DFT results

Formula, Symmetry, System, Method, Result
Ba2ZnTeO6, Fm-3m, "Au substituting for Zn, 1 of 4 replaced", PBEsol, unit-cell edge length a 8.208 angstrom; average bond length at the dopant site (6 nearest neighbors) 2.176 angstrom; lattice volume change on a per-atom basis 2.439 %
Si2CGe, P3m1, -, r2SCAN, unit-cell edge length a 3.450 angstrom; lattice parameter c 5.899 angstrom
BiSb2Te3, P3m1, "Se substituting for Te (site 2 of 6), 1 of 18 replaced", PBE+D3(BJ), unit-cell edge length a 4.326 angstrom; lattice parameter c 23.41 angstrom; average bond length at the dopant site (3 nearest neighbors) 2.843 angstrom; lattice volume change on a per-atom basis -0.787 %
ZrTi2N3, I4/mmm, "Hf substituting for Ti, 1 of 10 replaced", PBE, unit-cell edge length a 3.122 angstrom; lattice parameter c 13.21 angstrom; average bond length at the dopant site (6 nearest neighbors) 2.225 angstrom; lattice volume change on a per-atom basis 1.393 %